DFT results

Task: estimate the RPBE on rescaled r²SCAN geometries result for a freestanding 0.69-nm-thick (100)-oriented thin film of niobium monoarsenide (I41md) (4-atomic-layer slab, ordered Cl adsorption on the top side at a coverage of 2.4 × 10¹⁴ atoms/cm², conduction along [010] at 300 K) (remark: not checked against measurements; a slightly lower magnetic state may exist; for the clean film: a slightly lower magnetic state may exist).
Answer: ballistic conductance normalized to the clean-film value in the same crystallographic direction 0.706

Task: estimate the RPBE on rescaled r²SCAN geometries result for a freestanding 0.57-nm-thick (001)-oriented thin film of tantalum monophosphide (I41md) (asymmetric slab of 4 atomic layers, ordered N adlayer (9 atoms/nm²) on the Ta-terminated top surface, 300 K, transport along the lower-conductivity in-plane <100> direction) (remark: not checked against measurements; for the clean film: functionals differ widely on its moments).
Answer: ballistic conductance normalized to the clean-film value in the same crystallographic direction 0.986